Calculated properties

HgHf4N3 (P6_3/mmc, no. 194) by r2SCAN meta-GGA => modulus of rigidity (G) 105 GPa, Young's modulus (Y) 269 GPa
Ag2BeGeS4 (I-4) by r2SCAN meta-GGA => modulus of rigidity (G) 22 GPa, Young's modulus (Y) 60 GPa